crystal; space group; case; lab value; method; result
SiSn; P6₃mc, #186; (0001) biaxial strain, ε∥ = +1%, ε⊥ = 0; -; TPSS; wavenumber of the lowest-lying optical phonon at the Brillouin zone centre (negative if imaginary) 44.47 cm-1
GaCu₂ScO₄; P-3m1, #164; -; -; SevenNet-l3i5 (machine-learned potential); wavenumber of the lowest-lying optical phonon at the Brillouin zone centre (negative if imaginary) 53.07 cm-1
ZrSiC₂; R3m, #160; -; -; PET-MAD-S 1.6 (machine-learned potential); wavenumber of the lowest-lying optical phonon at the Brillouin zone centre (negative if imaginary) 159.1 cm-1
ScNi; Pm-3m, #221; under biaxial strain of -1.5% in the (001) plane; -; r²SCAN; wavenumber of the lowest-lying optical phonon at the Brillouin zone centre (negative if imaginary) 206.5 cm-1
Ge₃SSe₂; P-3m1, #164; -; -; MACE-MPA-0 (machine-learned potential); wavenumber of the lowest-lying optical phonon at the Brillouin zone centre (negative if imaginary) -55.15 cm-1
GeSiC₂; P-6m2, #187; uniaxial strain ε = +1% along [0001]; -; PBEsol+D3(BJ)-ATM; "wavenumber of the lowest-lying optical phonon at the Brillouin zone centre (negative if imaginary) 51.18 cm-1; mean electronic dielectric constant ε∞ 9.725; directionally averaged long-wavelength refractive index 3.119"
AlInCu₂O₄; P-3m1, #164; uniaxially strained by +3.6% along [1-100], zero transverse strain; -; GGA-PBE; wavenumber of the lowest-lying optical phonon at the Brillouin zone centre (negative if imaginary) 53.96 cm-1
cadmium(II) fluoride; P4₂/mnm, #136; -; "CdF2 (Fm-3m): refractive index = 1.57 (single crystal, at 1064 nm); CdF2 (fluorite, Fm-3m): electronic permittivity = 2.4 (80 K)"; GGA-PBE; "wavenumber of the lowest-lying optical phonon at the Brillouin zone centre (negative if imaginary) 45.15 cm-1; mean electronic dielectric constant ε∞ 2.576; directionally averaged long-wavelength refractive index 1.605; Δn (ne − no) 0.044"
AlBNSb; P3m1; -; -; DFT-LDA; wavenumber of the lowest-lying optical phonon at the Brillouin zone centre (negative if imaginary) -55.16 cm-1
ScVC2; R-3m; -; -; PET-OMat-S (machine-learned potential); wavenumber of the lowest-lying optical phonon at the Brillouin zone centre (negative if imaginary) 169.7 cm-1
InNaBr₄; P3m1, #156; -; -; optB88-vdW; wavenumber of the lowest-lying optical phonon at the Brillouin zone centre (negative if imaginary) 29.37 cm-1
wurtzite mercuric telluride; P6₃mc, #186; -; -; BLYP; wavenumber of the lowest-lying optical phonon at the Brillouin zone centre (negative if imaginary) 22.63 cm-1
2H-tungsten disulphide; P6₃/mmc, #194; uniaxially strained by -2.25% along [11-20], zero transverse strain; -; SevenNet-l3i5+D3(BJ) (machine-learned potential); wavenumber of the lowest-lying optical phonon at the Brillouin zone centre (negative if imaginary) 20.83 cm-1
Al₂GaInN₄; P-42m, #111; -; -; GGA-PBE; "wavenumber of the lowest-lying optical phonon at the Brillouin zone centre (negative if imaginary) 152.1 cm-1; mean electronic dielectric constant ε∞ 5.756"
BiIn₃; Fm-3m, #225; using the Li₃Bi cell parameters; -; PET-OMat-S (machine-learned potential); wavenumber of the lowest-lying optical phonon at the Brillouin zone centre (negative if imaginary) 144.3 cm-1
NbTiN₂; P-6m2, #187; -; -; PET-OMAD-S (machine-learned potential); wavenumber of the lowest-lying optical phonon at the Brillouin zone centre (negative if imaginary) 199.6 cm-1
MoRu₂Si₆; I4/mmm, #139; -; -; MACE-MPA-0 (machine-learned potential); wavenumber of the lowest-lying optical phonon at the Brillouin zone centre (negative if imaginary) 87.07 cm-1
Ge3Si; P-4m2; +2% uniaxial strain along [001], other dimensions held; -; r²SCAN; wavenumber of the lowest-lying optical phonon at the Brillouin zone centre (negative if imaginary) 97.12 cm-1
HfSiO4; P-4m2; on the lattice of HfTiO4; -; MACE-MPA-0 (machine-learned potential); wavenumber of the lowest-lying optical phonon at the Brillouin zone centre (negative if imaginary) -197.2 cm-1
tin carbide; Pnnm, #58; -; -; SevenNet-l3i5 (machine-learned potential); wavenumber of the lowest-lying optical phonon at the Brillouin zone centre (negative if imaginary) -127.8 cm-1
VFeP; F-43m; -; -; r²SCAN; wavenumber of the lowest-lying optical phonon at the Brillouin zone centre (negative if imaginary) 306.3 cm-1
SiGe; P-6m2, #187; -; -; r²SCAN; wavenumber of the lowest-lying optical phonon at the Brillouin zone centre (negative if imaginary) 79.07 cm-1
Au₃K₃Sb₂; R-3m, #166; -; -; PET-OMat-S (machine-learned potential); wavenumber of the lowest-lying optical phonon at the Brillouin zone centre (negative if imaginary) 26.61 cm-1
BiLi₂PO₆; R3, #146; -; -; MACE-MPA-0 (machine-learned potential); wavenumber of the lowest-lying optical phonon at the Brillouin zone centre (negative if imaginary) 107.8 cm-1
SbSi2TaO8; I-4m2; -; -; MACE-MPA-0 (machine-learned potential); wavenumber of the lowest-lying optical phonon at the Brillouin zone centre (negative if imaginary) 98.58 cm-1
InAlAsBi; Pm, #6; -; -; revPBE+D3(BJ); wavenumber of the lowest-lying optical phonon at the Brillouin zone centre (negative if imaginary) 34.74 cm-1
AlInZn; P4mm, #99; -; -; GGA-PBEsol; wavenumber of the lowest-lying optical phonon at the Brillouin zone centre (negative if imaginary) 34.93 cm-1
β-lead difluoride; -; pressurized to 2.5 GPa; "PbF2 (cubic, Fm-3m) at ambient pressure: refractive index = 1.818 (single crystal, at 400 nm); PbF2 (fluorite, Fm-3m) at ambient pressure: electronic permittivity = 2.9 (approximate value)"; PBE+D3(BJ); "wavenumber of the lowest-lying optical phonon at the Brillouin zone centre (negative if imaginary) 128.3 cm-1; mean electronic dielectric constant ε∞ 3.340; directionally averaged long-wavelength refractive index 1.827; Δn (ne − no) 0.000"
cubic CaTiO3; Pm-3m; at 3 GPa; -; rigid-ion Morse (force field); wavenumber of the lowest-lying optical phonon at the Brillouin zone centre (negative if imaginary) 140.6 cm-1
lanthanum copper oxysulfide; P4/nmm, #129; -; -; AM05; wavenumber of the lowest-lying optical phonon at the Brillouin zone centre (negative if imaginary) 71.00 cm-1
Zr3Si3N8; P-6; -; -; PET-OMAD-S+D3(BJ) (machine-learned potential); wavenumber of the lowest-lying optical phonon at the Brillouin zone centre (negative if imaginary) -257.4 cm-1
carbon; Fmmm, #69; +3% [010]/[001] shear strain; -; GFN1-xTB (tight binding); wavenumber of the lowest-lying optical phonon at the Brillouin zone centre (negative if imaginary) 764.8 cm-1